Computed values

Calculations on Ti3WRu3Co [P4mm] with r2SCAN yield a cell volume per atom of 14.2 A^3/atom.
With r2SCAN, we obtain for CsHfI3 [P63/mmc] a cell volume per atom of 40.1 A^3/atom.
Calculations on PbAl2SrO6 [R32, No. 155] with LDA yield a cell volume per atom of 10.3 A^3/atom.
Calculations on ordered Sb2Se0.5Te2.5 [Imm2, No. 44] (pressure: 4.5 GPa) with r2SCAN yield a cell volume per atom of 28.6 A^3/atom.
With optPBE-vdW, we obtain for In3Ag2Ni [P3m1, No. 156] a cell volume per atom of 20.9 A^3/atom.
Calculations on AlAu2BSe4 [I-4, No. 82] with PET-OMAD-S+D3(BJ) (machine-learned potential) yield a cell volume per atom of 20.5 A^3/atom.
Calculations on ordered Y2Si2.5Ge0.5 [C2/m, No. 12] (+1% uniaxial deformation along [001]) with PBEsol yield a cell volume per atom of 19.7 A^3/atom.
Calculations on Ir4FeSr2Ge3 [P-4m2, No. 115] with r2SCAN yield a cell volume per atom of 18.6 A^3/atom.